Computed values

HSE06 on r2SCAN geometries gives the nearest metal to an H on metal at an O vacancy holding two H (charge +2) in amorphous InGaZnO4 of low density (4.75 g/cm³) (remark: such values missed their lab check; a learned potential made the glass) a mean absolute ⁷¹Ga quadrupolar coupling constant C_Q over 6 sites where that atom is Ga of 18.4 MHz, a smallest absolute ⁷¹Ga NQCC (C_Q) across 6 sites where that atom is Ga of 11.1 MHz, a maximum magnitude of C_Q(⁷¹Ga) over 6 such Ga sites of 33.1 MHz and a SD (1σ) of absolute ⁷¹Ga C_Q values (6 Ga sites) of 8.1 MHz.
B2GP-PLYP-D3(BJ)//ωB97X-D3(BJ) predicts that the gas-phase dissociative ionization e⁻ + N2H → NH⁺ + N + 2 e⁻ (parent molecule: diazenyl radical) (remark: not checked against measurements; a ground state's spin is unsure; the neutral has a lower form) has a 0 K thermochemical threshold energy of 19.38 eV.